Simulation summary

| Compound | Symmetry | Functional | Result |
|---|---|---|---|
| monoclinic C4H6N3NaO6 | P21/c, no. 14 | r²SCAN+rVV10 | hole mass along the b-axis 19 m0; m*_h,∥c 22 m0 |
| monoclinic NaCrP2S7 | C2, no. 5 | r²SCAN | electron DOS effective mass 9.7 m0; electron effective density of states (Nc) at 300 K 7.5e+20 cm⁻³; energy separation to the next conduction band of the same spin 0.10 eV; m_h* 4.7 m0; hole DOS effective mass 3.8 m0; valence-band effective DOS at 300 K 1.8e+20 cm⁻³ |
| tetragonal MnPd2Au9 | P4/mmm, no. 123 | r²SCAN | size of the Pd NMR quadrupolar coupling C_Q 3.65 MHz; highest pure quadrupole resonance frequency of palladium 1.09 MHz |
| monoclinic Ca3ZnPu2N6 | C2/m, no. 12 | r²SCAN | hole mass along the b-axis 1.3 m0; hole effective mass along the a axis 7.5 m0 |